With r2SCAN+D3(BJ), we obtain for Ga7AlP8 in P-4m2, No. 115 an electron effective mass of 0.33 m_e.

With PET-OMat-S (machine-learned potential), we obtain for Na2CdPbO4 in I-4m2 (at 3 GPa) a volume of 13.2 Å³/atom.

Calculations on Fe2CO in R-3m with PET-OMat-S (machine-learned potential) yield an elastic constant C44 of 10.89 GPa, a Poisson's ratio (Hill average) of 0.420, a longitudinal speed of sound in a polycrystal of 4.756 km/s, a transverse speed of sound in a polycrystal of 1.766 km/s and an elastic Debye temperature of 274.5 K.

Calculations on cubic Laves phase Au2Pb (-0.8% biaxial strain in the (001) plane) with r2SCAN yield a mean distance to the nearest neighbour of 2.986 Å, a shortest distance from Pb to its first shell of neighbours of 3.315 Å and a longest distance from Pb to its first shell of neighbours of 3.478 Å.